Simulation summary

Compound  Case  Functional  Remark  Result
TiN(001)/a-HfO<sub>2</sub>/TiN(001) stack with an interstitial O  separation of 1.7 Å from the electrode's top atomic plane facing interface 1, areal concentration 8.6×10¹³ cm⁻²  DFT (PBEsol)  one site in one model; the defect moves or rebonds away from this site; includes a wider rearrangement of the stack; not checked against measurements  defect formation energy, E<sub>F</sub> set by the metal electrode, μ from the total energy of the O<sub>2</sub> molecule -3.76 eV
bare W(110)  C atom (in C3H7Si; bonded to 2 H and 2 C) of reacted Si(nPr)Cl3 (split into C3H7Si (on W) and 3 × Cl (on W)), coverage 0.88 per nm²  r2SCAN ΔSCF on r2SCAN+rVV10 geometries  its lab check passed, but had no case like this; other products may be lower; a charge-transfer final state, so the main line may lie higher  BE(C 1s) relative to the Fermi edge with single-line experimental calibration 284.81 eV